Simulation summary

When Cs2MnVI6 [Fm-3m] is calculated with r2SCAN+U+rVV10, the calculated band gap is 1.72 eV.
When In2Ba3P4 [No. 15] is calculated with HSE06 hybrid DFT, the net magnetic moment μ is 0.00 μB/atom.
We ran r2SCAN meta-GGA on BeCa2Si2 [No. 63] and found that its D_calc is 2.30 g cm⁻³, its energy above the convex hull of competing phases is 20 meV per atom, its cohesive energy Ec is 3.93 eV/atom and its D(EF) is 0.17 per eV per atom.
When MnF4 [No. 109] (element: Li) is calculated with r2SCANh, the Li insertion capacity is 100 mAh/g.
When LiSbS2 [C2/c] is calculated with r2SCAN+rVV10, the calculated minimum direct band gap is 0.51 eV.
When LaGe3 [No. 194] (spin-unpolarized) is calculated with DFT (PBE), the average volume per atom is 22.2 A^3/atom.
When Sc2NaI6 [No. 149] is calculated with r2SCAN+rVV10, the largest local moment is 0.30 Bohr magnetons, the saturation magnetisation μ_0M_s is 0.00 T and the energy change from FM to the most stable non-FM ordering is -26.2 meV per magnetic atom.
We ran r2SCAN meta-GGA on MoCrNa2S4 [No. 166] and found that its largest local moment is 2.87 Bohr magnetons and its saturation magnetisation μ_0M_s is 0.47 T.